Computed values

formula  symmetry  system  functional  remark  result
c-silicon  -  Sn(Si)-Cu(i) associate, net spin 0 μB at charge +1 and 1 μB at charge 0  DFT-HSE06  depends on the cell's size; from an extrapolated curve; such barriers missed their lab check, and real ones can be far lower  ΔE_b for electron capture, q = +1 (classical, from potential energy curves along the configuration coordinate) 0.20 eV
alpha-SnO  P4/nmm  vacancy of O, net spin 0 μB at charge +2 and 1 μB at charge +1  HISS  one charge is never the lowest (negative U); from an extrapolated curve; such barriers missed their lab check, and real ones can be far lower  ΔE_b for electron capture, q = +2 (classical, from potential energy curves along the configuration coordinate) 0.03 eV; E_b (Marcus), electron capture, q = +2 0.02 eV; Marcus barrier for hole capture in charge state +1 0.02 eV
monoclinic hafnium oxide  P21/c, #14  La(Hf)-Zr(Hf) associate, net spin 3 μB at charge +2 and 2 μB at charge +1  DFT-HSE06  the host also self-traps holes; from an extrapolated curve; such barriers missed their lab check, and real ones can be far lower  classical hole-capture energy barrier from the crossing of the configuration-coordinate curves, initial charge +1 0.17 eV; Marcus barrier for hole capture in charge state +1 0.18 eV
quartz (silica)  P3221, #154  Ag(Si) center, net spin 1 μB at charge -2 and 0 μB at charge -3, in a metastable form at charge -3  DD-r²SCAN  an unsure charge correction; one vibration describes it poorly; such barriers missed their lab check, and real ones can be far lower  ΔE_b for electron capture, q = -2 (classical, from potential energy curves along the configuration coordinate) 0.40 eV; E_b (Marcus), electron capture, q = -2 0.06 eV
BN (boron nitride)  F-43m, #216  vanadium incorporated on the boron sublattice, net spin 2 μB at charge 0 and 3 μB at charge -1  DFT-r2SCAN  such barriers missed their lab check, and real ones can be far lower  ΔE_b for electron capture, q = 0 (classical, from potential energy curves along the configuration coordinate) 0.06 eV; E_b (Marcus), electron capture, q = 0 0.06 eV
diamond-cubic germanium  Fd-3m, #227  C(Ge)-N(Ge) associate, net spin 1 μB at charge 0 and 0 μB at charge -1  DD-r²SCAN  such barriers missed their lab check, and real ones can be far lower  ΔE_b for electron capture, q = 0 (classical, from potential energy curves along the configuration coordinate) 0.21 eV; E_b (Marcus), electron capture, q = 0 0.14 eV; Marcus barrier for hole capture in charge state -1 0.11 eV
zincblende gallium phosphide  -  Si(P) center, net spin 1 μB at charge 0 and 0 μB at charge -1  DFT-HSE06  from an extrapolated curve; such barriers missed their lab check, and real ones can be far lower  classical hole-capture energy barrier from the crossing of the configuration-coordinate curves, initial charge -1 0.02 eV; Marcus barrier for hole capture in charge state -1 0.01 eV
rocksalt magnesium oxide  -  V(O) center, net spin 1 μB at charge +1 and 0 μB at charge 0  DD-r²SCAN  such barriers missed their lab check, and real ones can be far lower  ΔE_b for electron capture, q = +1 (classical, from potential energy curves along the configuration coordinate) 1.23 eV; E_b (Marcus), electron capture, q = +1 1.08 eV
anatase titanium dioxide  I41/amd, #141  N(O) center, net spin 1 μB at charge +6 and 0 μB at charge +5, in a metastable form at charge +5  HISS  it has rearranged away from the named sites; one charge is never the lowest (negative U); an unsure charge correction; such barriers missed their lab check, and real ones can be far lower  ΔE_b for electron capture, q = +6 (classical, from potential energy curves along the configuration coordinate) 0.00 eV; E_b (Marcus), electron capture, q = +6 0.01 eV
monoclinic zirconia  P21/c, #14  Pt(Zr) center, net spin 0 μB at charge -2 and 1 μB at charge -3  HISS  one charge is never the lowest (negative U); such barriers missed their lab check, and real ones can be far lower  ΔE_b for electron capture, q = -2 (classical, from potential energy curves along the configuration coordinate) 0.25 eV
wurtzite zinc oxide  -  Se(O) center, net spin 1 μB at charge +1 and 0 μB at charge 0  DFT-HSE06  such barriers missed their lab check, and real ones can be far lower  ΔE_b for electron capture, q = +1 (classical, from potential energy curves along the configuration coordinate) 0.87 eV
zinc-blende GaAs  F-43m  interstitial Rh, net spin 2 μB at charge +1 and 1 μB at charge 0  HISS  from an extrapolated curve; such barriers missed their lab check, and real ones can be far lower  classical hole-capture energy barrier from the crossing of the configuration-coordinate curves, initial charge 0 0.62 eV
β-Si3N4  P63/m  B on Si's site next to C on Si's site, net spin 1 μB at charge 0 and 0 μB at charge -1, in a metastable form at charge 0  DFT-HSE06  the pair isn't bound at some charges; from an extrapolated curve; such barriers missed their lab check, and real ones can be far lower  classical hole-capture energy barrier from the crossing of the configuration-coordinate curves, initial charge -1 0.01 eV; Marcus barrier for hole capture in charge state -1 0.00 eV
wurtzite aluminum nitride  -  Pd(Al) center, net spin 1 μB at charge +2 and 2 μB at charge +1  DFT-HSE06  such barriers missed their lab check, and real ones can be far lower  classical hole-capture energy barrier from the crossing of the configuration-coordinate curves, initial charge +1 0.06 eV; Marcus barrier for hole capture in charge state +1 0.06 eV
ordered Hf0.5Zr0.5O2  Pc, #7  F(O)-H(i) associate, on the O site with 1 Hf + 2 Zr neighbours at a mean 2.11 Å, net spin 1 μB at charge +1 and 0 μB at charge 0, in a metastable form at charge +1  HISS  one charge is never the lowest (negative U); the host also self-traps holes; such barriers missed their lab check, and real ones can be far lower  classical hole-capture energy barrier from the crossing of the configuration-coordinate curves, initial charge 0 0.13 eV; Marcus barrier for hole capture in charge state 0 0.04 eV
InGaZnO4 (IGZO)  P2/m, #10  F(i)-F(i) associate, with its cations ordered, net spin 1 μB at charge -1 and 0 μB at charge -2, in a metastable form at charge -2  DFT-HSE06  one charge is never the lowest (negative U); such barriers missed their lab check, and real ones can be far lower  ΔE_b for electron capture, q = -1 (classical, from potential energy curves along the configuration coordinate) 0.00 eV; E_b (Marcus), electron capture, q = -1 0.00 eV; classical hole-capture energy barrier from the crossing of the configuration-coordinate curves, initial charge -2 0.28 eV; Marcus barrier for hole capture in charge state -2 0.11 eV
wurtzite gallium nitride  -  O(N)-H(i) associate, net spin 1 μB at charge +1 and 0 μB at charge 0, in a metastable form at charge +1  DFT-HSE06  one charge is never the lowest (negative U); the pair isn't bound at some charges; from an extrapolated curve; such barriers missed their lab check, and real ones can be far lower  classical hole-capture energy barrier from the crossing of the configuration-coordinate curves, initial charge 0 0.02 eV
beta-Ga2O3  C2/m  Au on Ga's site, on the Ga site with 6 O neighbours at a mean 2.00 Å, net spin 1 μB at charge -1 and 0 μB at charge -2  DD-r²SCAN  it has rearranged away from the named sites; one vibration describes it poorly; such barriers missed their lab check, and real ones can be far lower  ΔE_b for electron capture, q = -1 (classical, from potential energy curves along the configuration coordinate) 0.22 eV; E_b (Marcus), electron capture, q = -1 0.07 eV
4H-silicon carbide  -  N(C)-O(C) associate, on the hexagonal site of C and the hexagonal site of C, net spin 0 μB at charge +3 and 1 μB at charge +2  DD-r²SCAN  the pair isn't bound at some charges; one vibration describes it poorly; such barriers missed their lab check, and real ones can be far lower  classical hole-capture energy barrier from the crossing of the configuration-coordinate curves, initial charge +2 0.19 eV
zinc-blende ZnSe  F-43m  Cr on Zn's site, net spin 3 μB at charge +1 and 4 μB at charge 0  DFT-HSE06  from an extrapolated curve; such barriers missed their lab check, and real ones can be far lower  ΔE_b for electron capture, q = +1 (classical, from potential energy curves along the configuration coordinate) 1.89 eV; classical hole-capture energy barrier from the crossing of the configuration-coordinate curves, initial charge 0 0.01 eV
hexagonal lanthanum oxide  P-3m1, #164  Ni(La) center, net spin 1 μB at charge -2 and 0 μB at charge -3  DFT-HSE06  it has rearranged away from the named sites; a lower electronic state was found; the carrier changes its orbital on the way; the host also self-traps holes; from an extrapolated curve; such barriers missed their lab check, and real ones can be far lower  classical hole-capture energy barrier from the crossing of the configuration-coordinate curves, initial charge -3 2.19 eV
antiferrodistortive strontium titanate  -  Cr(Ti) center, net spin 2 μB at charge 0 and 3 μB at charge -1  DD-r²SCAN  the carrier changes its orbital on the way; depends on the cell's size; may include a distortion of the host itself; from an extrapolated curve; such barriers missed their lab check, and real ones can be far lower  classical hole-capture energy barrier from the crossing of the configuration-coordinate curves, initial charge -1 0.02 eV
zincblende aluminum arsenide  -  Ge(Al) center, net spin 0 μB at charge +1 and 1 μB at charge 0  DFT-HSE06  from an extrapolated curve; such barriers missed their lab check, and real ones can be far lower  ΔE_b for electron capture, q = +1 (classical, from potential energy curves along the configuration coordinate) 0.00 eV
sinoite (disilicon dinitride oxide)  -  Ti(Si) center, net spin 2 μB at charge -2 and 1 μB at charge -3, in a metastable form at charge -2  HISS  one charge is never the lowest (negative U); such barriers missed their lab check, and real ones can be far lower  ΔE_b for electron capture, q = -2 (classical, from potential energy curves along the configuration coordinate) 0.45 eV; E_b (Marcus), electron capture, q = -2 0.55 eV; Marcus barrier for hole capture in charge state -3 1.94 eV
cubic yttrium oxide  -  Si(Y) center, on the Y site with 6 O neighbours at a mean 2.28 Å, net spin 1 μB at charge 0 and 0 μB at charge -1, in a metastable form at charge -1  HISS  one charge is never the lowest (negative U); a lower electronic state was found; such barriers missed their lab check, and real ones can be far lower  ΔE_b for electron capture, q = 0 (classical, from potential energy curves along the configuration coordinate) 0.18 eV; E_b (Marcus), electron capture, q = 0 0.18 eV
α-quartz germanium dioxide  -  Y(Ge) center, net spin 1 μB at charge 0 and 0 μB at charge -1  HISS  the same atoms are lower as another defect; one vibration describes it poorly; such barriers missed their lab check, and real ones can be far lower  ΔE_b for electron capture, q = 0 (classical, from potential energy curves along the configuration coordinate) 1.62 eV; E_b (Marcus), electron capture, q = 0 0.90 eV; Marcus barrier for hole capture in charge state -1 0.06 eV
HfSiO4 (hafnium silicate)  I41/amd, #141  Si(Hf) center, net spin 0 μB at charge 0 and 1 μB at charge -1  DD-r²SCAN  from an extrapolated curve; such barriers missed their lab check, and real ones can be far lower  ΔE_b for electron capture, q = 0 (classical, from potential energy curves along the configuration coordinate) 0.08 eV
alpha-Al2O3  R-3c  interstitial Cu, net spin 0 μB at charge +1 and 1 μB at charge 0  DFT-r2SCAN  one charge is never the lowest (negative U); from an extrapolated curve; such barriers missed their lab check, and real ones can be far lower  ΔE_b for electron capture, q = +1 (classical, from potential energy curves along the configuration coordinate) 0.31 eV; E_b (Marcus), electron capture, q = +1 0.31 eV
zincblende Si0.5Ge0.5  -  P(Ge)-V(Ge) associate, an ordered alloy, net spin 0 μB at charge +1 and 1 μB at charge 0, in a metastable form at charge 0  DFT-HSE06  the same atoms are lower as another defect; from an extrapolated curve; such barriers missed their lab check, and real ones can be far lower  ΔE_b for electron capture, q = +1 (classical, from potential energy curves along the configuration coordinate) 1.77 eV; classical hole-capture energy barrier from the crossing of the configuration-coordinate curves, initial charge 0 0.00 eV